First-principles data

compound  symmetry  system  experiment  functional  remark  result
HgFe₂S₄  Fd3̄m, no. 227  -  -  DFT (LDA)  -  density of states within about 0.4 eV of the Fermi energy 0.965 states/eV per atom; spin polarisation in the vicinity of the Fermi level -58.17 %; largest atomic spin magnetic moment 0.811 μ_B
LiLaVO₄  P4/nmm, no. 129  FM ordering  -  DFT-PBE  doubtful  density of states within about 0.4 eV of the Fermi energy 0.400 states/eV per atom; spin polarisation in the vicinity of the Fermi level 80.07 %
Ti4Pt3NiSi8  Pm  -1% uniaxial strain along [001]  -  DFT-PBE  -  density of states within about 0.4 eV of the Fermi energy 0.584 states/eV per atom; total energy per atom referenced to zero strain 0.578 meV per atom; σ_uniaxial (tensile > 0) -1.339 GPa
Zn₃PAs  Cmme, no. 67  at 16 gigapascals  -  DFT (LDA)  -  density of states within about 0.4 eV of the Fermi energy 0.171 states/eV per atom
Hf3Zr5N8  P3m1  -  -  optB88-vdW  -  density of states within about 0.4 eV of the Fermi energy 0.263 states/eV per atom
cubic GeTe  Fm3̄m, no. 225  -1.5% (001) biaxial strain  -  DFT-r2SCAN  -  density of states within about 0.4 eV of the Fermi energy 0.137 states/eV per atom
Fe₂Ta₄S₅Se₅  Cm, no. 8  FM ordering  -  DFT (LDA)  -  density of states within about 0.4 eV of the Fermi energy 0.429 states/eV per atom; largest atomic spin magnetic moment 0.001 μ_B
gamma-Fe₂SiO₄  Fd3̄m, no. 227  -  Fe2SiO4 (fayalite, Pnma): ordered moment 3.83 μB (for Fe, 35 K, M2 site, neutron diffraction)  DFT-PBEsol  -  density of states within about 0.4 eV of the Fermi energy 0.407 states/eV per atom; spin polarisation in the vicinity of the Fermi level -99.52 %; largest atomic spin magnetic moment 3.564 μ_B